DFT-r2SCAN gives the (0001) surface of Ti4MoSn3 (P-31m) an adsorption energy of Cl by r2SCAN of -2.67 eV, an adsorption energy of OH by r2SCAN of -2.77 eV and an adsorption energy of Cl less that of OH by r2SCAN of 0.10 eV.